An ordered monolayer of the silanetriol C6H8O3Si (O-H* + R-Si(OH)3 → O-Si(OH)2R* + H2O, R = phenyl) on hydroxylated monoclinic-phase ZrO₂ (1̄11), bridging OH density 4.5 per nm² was studied in BEEF-vdW on rev-vdW-DF2 geometries (remark: this kind of calculation missed its lab check; the silanes aren't cross-linked; at one density or more, includes a rearrangement of the surface; at one density or more, protons moved, so the layer isn't quite the equation's product), where its optimal packing density in terms of energy per molecule, comparing 2.25 and 4.51 equals 2.25 molecules/nm². A pair made of a substitutional aluminum impurity at the yttrium site and a substitutional silicon impurity at the yttrium site in bixbyite yttrium oxide (charge +1, C1 symmetry, local vibrational mode: the 5th highest of 5, mostly of atoms other than the defect's Si and Al) was studied in DFT-r2SCAN (remark: may lie within the host's longitudinal optical band), where its normalized kinetic energy distribution (KED) weight in the mode for a neighboring O atom 1.85 Å away from the defect's Al equals 0.35, its normalized kinetic energy distribution (KED) weight in the mode for a neighboring O atom 1.84 Å away from the defect's Al equals 0.33, its normalized kinetic energy distribution (KED) weight in the mode for a neighboring O atom 2.06 Å away from the defect's Al equals 0.07, its mode kinetic energy fraction on the defect Al equals 0.07, its fractional contribution to the mode's kinetic energy from the larger contributor of 2 oxygen atoms 1.98 Å from the defect's aluminum equals 0.03 and its proportion of the vibrational mode's kinetic energy carried by an O neighbour 1.98 Å away from the Al of the defect (lesser share of 2 such neighbours) equals 0.02.